ωB97X-D3(BJ) gives the vapor-phase conversion of PtF$_{6}$ to Pt(CH$_{3}$C(O)O)F$_{5}$ by protonolysis with CH$_{3}$C(O)OH (byproduct HF) a new Pt–O bond length in the first product of 2.05 angstrom, a Mayer bond order of the first product's new platinum–oxygen bond of 0.46, a Hirshfeld charge of Pt in the first product of 0.90 e, a new H–F bond length in the second product of 0.93 angstrom and a Mayer bond index for the H-F bond formed in the second product of 0.97.